Computed values

nickel sulphate [Cmcm, no. 63]
functional: r²SCAN
bulk modulus: 95 GPa

Al₄(P₂S₆)₃ [C2, no. 5]
functional: r2SCAN+rVV10
lattice thermal conductivity in its best direction at 300 K by the Boltzmann equation in r2SCAN: 7.92 W/(m K)